{"formula": "RbNaIn2Te4", "sg": "I422", "xc": "HSE06", "calculated least direct gap [eV]": 1.90}
{"formula": "AcBi2NiReO9", "sg": "P2_1", "xc": "r2SCAN+U", "remark": "the magnetic order is undecided", "largest atomic moment [μB]": 1.67, "magnetisation [T]": 0.12, "lead of parallel spins over the best other order [meV per magnetic atom]": 0.0}
{"formula": "Bi3IrI2", "sg": "C2/m", "xc": "r2SCAN+rVV10", "magnetic moment [μB/atom]": 0.00}
{"formula": "TlCr5Te8", "sg": "C2/m", "xc": "r²SCAN", "formation energy [eV/atom]": -0.45}
{"formula": "Lu2BeTiO6", "sg": "Pc", "xc": "r2SCANh", "calculated band gap [eV]": 4.73}
{"formula": "LiNbN2", "sg": "R-3m", "xc": "r2SCAN+rVV10", "formation energy [eV/atom]": -1.15}
{"formula": "SrCu2ZnO4", "sg": "P4/mmm", "xc": "r²SCAN", "density [g/cm³]": 5.31, "cohesive energy [eV/atom]": 4.26, "states at Fermi level [per eV per atom]": 0.038}
{"formula": "La5Lu3Hf8O28", "sg": "Pm", "xc": "r2SCANh", "calculated band gap with spin-orbit coupling [eV]": 5.45, "density [g/cm³]": 8.75, "energy above competing phases [meV/atom]": 42}
{"formula": "Dy4MgBi5", "sg": "P3m1", "xc": "r²SCAN", "volume [Å³/atom]": 32.2}
{"formula": "HgPdS2", "sg": "Pnnm", "xc": "r2SCAN+rVV10", "formation energy [eV/atom]": -0.31}
{"formula": "spinel mercury chromium sulfide", "xc": "r²SCAN", "largest atomic moment [μB]": 2.80, "magnetisation [T]": 0.51, "lead of parallel spins over the best other order [meV per magnetic atom]": 12, "lab value": "ordered moment 2.71 μB (for Cr, 4.2 K), saturation moment per atom 0.764 μB (spinel)"}
{"formula": "V3Os", "sg": "Fm-3m", "case": "element: N", "xc": "the filling of voids (a learned potential's choice of filling)", "N atoms taken up per formula unit": 2}
{"formula": "Ho2NiPt7", "sg": "Pm", "xc": "r²SCAN", "formation energy [eV/atom]": -0.69}
{"formula": "CsAuO2", "sg": "Cmcm", "xc": "HSE06+D3", "calculated band gap [eV]": 3.42}
{"formula": "CsAc2CuSe4", "sg": "Cmcm", "case": "compare: mixture", "xc": "RPBE against the same mixture", "energy in RPBE above the mixture of its competing phases [meV per atom]": -13}
{"formula": "Li2ZnSiS4", "sg": "I-4", "xc": "r²SCAN", "electronic permittivity": 4.36, "lowest optical vibration at Γ [cm⁻¹]": 114, "highest vibration at Γ, with the longitudinal shift [cm⁻¹]": 555}